{"compound": "interstitial molecular H2 in low-density amorphous InGaZnO4 (ρ = 5.53 g/cm³)", "method": "HSE06 (relaxed in HSE06)", "remark": "a learned potential made the glass; not checked against measurements", "standard deviation over sites beside voids of the lowest single-hop barrier (charge 0, H2 moves to another place) [eV]": 0.26, "standard deviation over sites beside voids of the lowest single-hop barrier (charge 0, from H2 to one H on metal and a hydroxyl) [eV]": 0.23}